Calculated properties

We ran PBEsol on W3FeCo4 (space group I4/mmm) (on the lattice of Cr3FeCo4) and found that its DOS within ~0.4 eV of EF is 0.829 states/eV per atom, its modulus of rigidity (Hill average) is 209.4 GPa, its isotropic Young's modulus in the Voigt–Reuss–Hill (VRH) scheme is 556.5 GPa, its largest single-site spin moment (m_max) is 0.383 μ_B and its Poisson's ratio (Voigt–Reuss–Hill average) is 0.329.

We ran LDA on CoPt4Ni3Si4 (space group Pm) and found that its DOS within ~0.4 eV of EF is 0.314 states/eV per atom.

When TaNbCo₄ (space group P6₃mc, #186) (spin polarization neglected) is calculated with r²SCAN, the DOS within ~0.4 eV of EF is 1.397 states/eV per atom and the energy relative to the ferromagnetically initialized state is 114.6 meV per Co atom.

We ran HSE06 on BeCu₂SnSe₄ (space group Aem2, #39) and found that its DOS within ~0.4 eV of EF is 0.080 states/eV per atom.

When PtCoNi14 (space group Amm2) is calculated with HSE06, the DOS within ~0.4 eV of EF is 0.277 states/eV per atom, the degree of spin polarisation around EF is -18.11 % and the largest single-site spin moment (m_max) is 2.228 μ_B.

When Mg3HfTi2Ag6 (space group Cmmm) (-1% uniaxial strain along [100]) is calculated with MS-PBEl, the DOS within ~0.4 eV of EF is 0.581 states/eV per atom, the degree of spin polarisation around EF is 16.99 % and the largest single-site spin moment (m_max) is 0.987 μ_B.

When Ba4CuAgSb2O8 (space group I4/mmm) is calculated with SOGGA, the DOS within ~0.4 eV of EF is 0.330 states/eV per atom.

When VPt₃Se₆Te₂ (space group P3m1, #156) is calculated with r²SCAN+D3(BJ) (remark: doubtful: the cells may differ in a second way, such as a distortion that only some of them made, so their differences needn't come from the stated change), the DOS within ~0.4 eV of EF is 0.397 states/eV per atom.

We ran vdW-DF2 on ZrSeTe (space group C2) and found that its DOS within ~0.4 eV of EF is 0.219 states/eV per atom.

When PdPtBi₂O₈ (space group P2/m, #10) is calculated with r²SCAN, the DOS within ~0.4 eV of EF is 0.330 states/eV per atom.

When Ta₃NbFe₄Co₄Ga₄ (space group P4̄3m, #215) is calculated with r²SCAN, the DOS within ~0.4 eV of EF is 0.493 states/eV per atom, the degree of spin polarisation around EF is 67.36 % and the largest single-site spin moment (m_max) is 0.725 μ_B.

We ran TPSS on Zr3NbO8 (space group Pmm2) and found that its DOS within ~0.4 eV of EF is 0.333 states/eV per atom.

When Zr₂NiSi₃ (space group P6₃/mmc, #194) is calculated with LDA, the DOS within ~0.4 eV of EF is 0.416 states/eV per atom.

When MnFe₂Sn (space group P4/mmm, #123) is calculated with TASK, the DOS within ~0.4 eV of EF is 0.738 states/eV per atom, the degree of spin polarisation around EF is -47.04 % and the largest single-site spin moment (m_max) is 3.917 μ_B.

When LaRu12B6 (space group R-3m) is calculated with PBEsol, the DOS within ~0.4 eV of EF is 0.736 states/eV per atom.

We ran vdW-DF on Ca4Co3Ir3Pb2 (space group R-3m) and found that its DOS within ~0.4 eV of EF is 1.016 states/eV per atom, its degree of spin polarisation around EF is -36.12 % and its largest single-site spin moment (m_max) is 1.367 μ_B.

When Mn₃Pt₁₂Cu (space group P4/mmm, #123) is calculated with rev-vdW-DF2, the DOS within ~0.4 eV of EF is 0.899 states/eV per atom, the degree of spin polarisation around EF is 18.85 % and the largest single-site spin moment (m_max) is 3.717 μ_B.

We ran HSE06 on MoRu₁₂ (space group Im3̄, #204) ((001)-plane biaxial strain: +1.5%) and found that its DOS within ~0.4 eV of EF is 0.857 states/eV per atom.

When Au₈Ag₃ (space group C2/m, #12) is calculated with r²SCAN+SOC, the DOS within ~0.4 eV of EF is 0.266 states/eV per atom.

When Au₁₅AgSn₄ (space group P4/mmm, #123) is calculated with HISS, the DOS within ~0.4 eV of EF is 0.271 states/eV per atom.

When Y₂Pt (space group Pnma, #62) is calculated with r²SCAN, the DOS within ~0.4 eV of EF is 0.896 states/eV per atom.

We ran PBEsol on vanadium monoxide (space group R3̄m, #166) (C2/m starting geometry) and found that its DOS within ~0.4 eV of EF is 0.671 states/eV per atom and its relative total energy (R3̄m phase taken as zero) is 0.71 meV per atom.

When Sc₈Pt₄Cu₂ZnCd (space group P2/m, #10) (-2.4% biaxial strain in (001), no Poisson relaxation) is calculated with HSE06, the DOS within ~0.4 eV of EF is 0.446 states/eV per atom, the strain energy is 18.47 meV per atom and the mean biaxial stress (tension positive) is -7.248 GPa.

When Nb₅CrN₆ (space group C2/m, #12) is calculated with HSE06 (remark: not the ground state), the DOS within ~0.4 eV of EF is 0.311 states/eV per atom, the degree of spin polarisation around EF is 3.13 % and the largest single-site spin moment (m_max) is 2.545 μ_B.